Calculated properties

CuNbTe2 (P21/m), r2SCAN structure, axes b < a < c by PBEsol + Boltzmann transport with a constant mean free path (remark: the same calculation in r2SCAN missed its lab check; so anisotropic that a polycrystal's value can lie far from the mean) -> orientationally averaged weak-field ordinary Hall coefficient at 295 K 0.851 ×10⁻¹⁰ m³/C
one magnesium atom incorporated on the iridium sublattice of IrAl at 4.4 Å below the Al/Ir-terminated (110) face by r2SCAN+rVV10 on rescaled rev-vdW-DF2 geometries (remark: the same calculation in rev-vdW-DF2 missed its lab check on pure metals) -> formation energy of substitutional Mg on the Ir site (referenced to the elemental solids) 2.04 eV